Simulation summary

Within r²SCAN, Cu2GeTe3 in Imm2 (-2% biaxial strain in the (010) plane) is found to have a softest optical mode frequency at q = 0 (negative if unstable) of 45.76 1/cm.

Within SevenNet-0 (machine-learned potential), TaPd in P4/nmm (-1.6% uniaxial strain along [100]) (remark: without LO-TO splitting) is found to have a highest Γ-point phonon frequency of 188 1/cm.

Within PBEsol, LaCN2F in Cmcm is found to have an E_f of -1.73 eV/atom.

Within PBEsol, NaAg2Cl3 in Immm (remark: without LO-TO splitting) is found to have a highest Γ-point phonon frequency of 256 1/cm.